formula & symmetry & method & calculated smallest vertical gap minus fundamental gap at the optimally tuned hybrid level [eV] \\
\hline
CsNa3TiS4 & P-43m & an optimally tuned hybrid (PBE-based, with a spin-orbit correction) & 0.22 \\